formula, space group, method, net spin moment [μB/atom]
Ta2TeSe3, P3m1, rev-vdW-DF2, 0.00
Ba2BeIrO6, P-3m1, r²SCAN, 0.00
ZrTiF6, R-3, r2SCAN+rVV10, 0.25
YbPaOs2, Fm-3m, r²SCAN, 0.00
Ti3Nb4C, C2/m, r2SCAN+rVV10, 0.00
BaSc2S4, P21/m, r2SCAN+rVV10, 0.00
LuOCl, P4/nmm, optB86b-vdW, 0.00
P4Se2S2, Cmc21, r2SCAN+rVV10, 0.00
CaBi2, Cmmm, r²SCAN, 0.00
AgS, P-3m1, r2SCAN+D4, 0.00
MgFeCl4, Fdd2, r2SCAN+U, 0.00
BaCl2, P-62m, r2SCAN+rVV10, 0.00